First-principles data

compound; symmetry; case; functional; remark; result
NbO6Sr2Ti; #123; at a pressure of 8 GPa; DFT-PBEsol; -; density of states within about 0.2 eV of the Fermi energy 0.180 states/eV per atom
AlAgCu; Imma; on the lattice of MgAgCu; DFT-r2SCAN; -; density of states within about 0.2 eV of the Fermi energy 0.271 states/eV per atom
MoPt; #187; (0001) biaxial strain, ε = -2%; DFT-PBEsol; -; "density of states within about 0.2 eV of the Fermi energy 0.753 states/eV per atom; mean magnitude of the group velocity on the Fermi surface 5.830 10⁵ m/s; mean in-plane stress (negative in compression) -11.87 GPa"
CuSSeV; #25; -; RPBE; -; "density of states within about 0.2 eV of the Fermi energy 0.359 states/eV per atom; mean magnitude of the group velocity on the Fermi surface 2.686 10⁵ m/s; electron spin polarization in an energy window around E_F 99.98 %; maximum site-projected spin moment 1.858 μ_B"
CGe3; #11; -; DFT-PBE; -; density of states within about 0.2 eV of the Fermi energy 0.188 states/eV per atom
Co2MnPt; #99; -; optB88-vdW; -; "density of states within about 0.2 eV of the Fermi energy 1.228 states/eV per atom; electron spin polarization in an energy window around E_F -18.78 %; maximum site-projected spin moment 3.190 μ_B"
O6RuSr2Ti; #123; -; DFT-r2SCAN; -; density of states within about 0.2 eV of the Fermi energy 0.362 states/eV per atom
C5GePb4; #160; -; DFT (LDA); -; density of states within about 0.2 eV of the Fermi energy 0.211 states/eV per atom
Li2PbSi; #194; -; LAK; doubtful; density of states within about 0.2 eV of the Fermi energy 0.358 states/eV per atom
Ir; -; -; DFT-r2SCAN; -; "density of states within about 0.2 eV of the Fermi energy 0.869 states/eV per atom; mean magnitude of the group velocity on the Fermi surface 8.244 10⁵ m/s"
LaRh3B; Pm-3m; +1.5% uniaxial strain along [001]; DFT-PBE; -; density of states within about 0.2 eV of the Fermi energy 0.724 states/eV per atom
BiO6Sr2Ti; #225; -; DFT-PBEsol; -; density of states within about 0.2 eV of the Fermi energy 0.198 states/eV per atom
Nb; -; -; DFT-PBE; -; "density of states within about 0.2 eV of the Fermi energy 1.435 states/eV per atom; mean magnitude of the group velocity on the Fermi surface 5.859 10⁵ m/s"
Ge2PtZr; #31; (010) biaxial strain, ε = +1.2%; PBE+SOC; -; density of states within about 0.2 eV of the Fermi energy 0.404 states/eV per atom
AlSbSeTe2; #160; -; PBE+D3(BJ); doubtful; density of states within about 0.2 eV of the Fermi energy 0.040 states/eV per atom
HfS2Se2Sn; -; 2D slab, both in-plane lattice constants changed by +1.6%; DFT-PBEsol; -; "density of states within about 0.2 eV of the Fermi energy 0.120 states/eV per atom; energy difference ΔE with respect to the unstrained lattice 4.336 meV atom⁻¹; mean in-plane stress (σ_xx + σ_yy)/2 (negative in compression) 1.143 N/m"